compound & space group & case & functional & remark & net spin on all the C atoms [electrons] & net spin on all the Fe atoms [electrons] & net spin on all the Si atoms [electrons] \\
\hline
3C-SiC & F-43m, cubic & Fe substitutional on Si, 3C, charge +2, S = 1, approximate Td symmetry & PBEsol on HSE06 geometries & may be spin-contaminated & 0.10 & 1.70 & 0.20 \\